Calculated properties

free-standing (100) slab of monoclinic (P21/c) HfO2 with 6 cation layers, clean film held at -1.5% biaxial lattice strain
functional: one-shot HSE06 on r²SCAN+rVV10 orbitals and geometries
remark: this method missed its lab check; the k-mesh can miss a band edge
E_vac − E_VBM(bulk) averaged over both surfaces: 8.63 eV